## orthorhombic CaClCs2I3(010) surface [Immm, #71], 12.1 Å thick layer
vdW-DF-C09 results
ionization energy: 5.28 eV

## AcTlI, neutral Tl-on-I antisite in a sheet, 24-atom cell
DFT-PBEsol results
ionization energy: 3.73 eV

## MgPb4S2Se3 [R3m], (11-20) surface, 6.2 Å film
DFT-PBEsol results
remark: doubtful: the cells may differ in a second way, such as a distortion that only some of them made, so their differences needn't come from the stated change
ionization energy: 4.57 eV

## rhombohedral barium osmium fluoride BaOsF6(11-20) surface [R-3m, #166], 7.5 Å thick layer
DFT (r2SCAN) results
ionization energy: 5.60 eV

## trigonal potassium cadmium bismuth chloride KCdBiCl6(11-20) surface [P312, #149], 6.9 Å thick layer
DFT (r2SCAN) results
ionization energy: 7.56 eV

## CuCdAlS3 [Cm], (010) surface, 7.6 Å film
BEEF-vdW results
ionization energy: 5.60 eV

## tetragonal ordered HgS0.5Se0.5(110) surface [I-42d, #122], 12.7 Å thick layer
DFT (LDA) results
ionization energy: 5.48 eV

## rhombohedral Al3As5BIn(11-20) surface [R3m, #160], 3.9 Å thick layer
r²SCAN+D3(BJ)-ATM results
ionization energy: 5.54 eV

## monoclinic Ga2In6Se7Te [Cm, #8], two-dimensional crystal, 2 layers thick
PBEsol+D3(BJ) results
remark: doubtful
ionization energy: 5.22 eV

## InGa2AlO6 [C2/c], (001) surface, 10.4 Å film
DFT (r2SCAN) results
ionization energy: 6.89 eV

## rhombohedral strontium platinum oxide SrPtO3(11-20) surface [R-3, #148], 8.3 Å thick layer
HSEsol+SOC results
ionization energy: 5.55 eV

## monoclinic ScNbO4 (scandium niobate) [C2/c, #15], (110) surface plane, 9.0 Å thick layer
DFT (r2SCAN) results
ionization energy: 6.28 eV

## monoclinic ordered GeS0.25Se0.75 [P21/m, #11], two-dimensional crystal, 3 layers thick
r²SCAN+rVV10 results
ionization energy: 4.97 eV

## YS2 [C2/m], (010) surface, 6.4 Å film
hybrid DFT (HSE06) results
ionization energy: 5.20 eV

## BaHfSe3 [Cmcm], (110) surface, 10.0 Å film
hybrid DFT (HSE06) results
ionization energy: 5.68 eV

## CdNiF4 [Cmmm], (100) surface, 10.4 Å film
vdW-DF2 results
ionization energy: 7.90 eV

## tetragonal rubidium potassium magnesium hydride RbKMgH4(100) surface [I4mm, #107], 6.1 Å thick layer
r²SCAN+rVV10 results
ionization energy: 3.61 eV

## rhombohedral strontium gold nitride Sr2AuN(11-20) surface [R-3m, #166], 3.8 Å thick layer
vdW-DF2 results
ionization energy: 3.22 eV

## monoclinic rhodium gallium selenide RhGaSe3 [P21/m, #11], two-dimensional crystal, 3 layers thick
r²SCAN+D3(BJ) results
ionization energy: 5.72 eV

## cubic CaCuBi intermetallic [F-43m, #216], (110) surface plane, 7.0 Å thick layer
DFT (r2SCAN) results
ionization energy: 3.95 eV

## orthorhombic francium zinc iodide FrZnI3(010) surface [Cmc21, #36], 7.4 Å thick layer
DFT (r2SCAN) results
ionization energy: 6.14 eV

## rhombohedral strontium cerium nitride SrCeN2(11-20) surface [R-3m, #166], 10.8 Å thick layer
DFT (r2SCAN) results
ionization energy: 2.47 eV

## monoclinic GaInS2Se(010) surface [Cm, #8], 3.8 Å thick layer
TM results
ionization energy: 6.08 eV

## ScAg2InO4 [P-3m1], (10-10) surface, 5.6 Å film
hybrid DFT (HSE06) results
ionization energy: 6.06 eV

## monoclinic bismuth indium selenide Bi3InSe6(010) surface [P21/m, #11], 6.2 Å thick layer
DFT-PBEsol results
ionization energy: 5.52 eV

## triclinic F4GeMg [P1, #1], two-dimensional crystal, 1L nanosheet
HLE16 results
ionization energy: 8.64 eV

## scheelite-type potassium pertechnetate(001) surface [I41/a, #88], 9.4 Å thick layer
DFT (r2SCAN) results
ionization energy: 7.94 eV

## Al4P2AsSb [P3m1], (11-20) surface, 6.0 Å film
PBEsol+D3(BJ) results
ionization energy: 5.24 eV

## Hf2S2Se4Zr, two-dimensional crystal
TASK results
ionization energy: 6.26 eV

## orthorhombic calcium bismuth oxide CaBi2O4(010) surface [Fdd2, #43], 6.0 Å thick layer
DFT-PBEsol results
ionization energy: 5.36 eV

## SrAuAs [P-6m2], (11-20) surface, 4.4 Å film
DFT (r2SCAN) results
ionization energy: 3.14 eV

## rhombohedral ordered In0.2Ga0.8P(11-20) surface [R3m, #160], 3.9 Å thick layer
DFT (LDA) results
ionization energy: 5.57 eV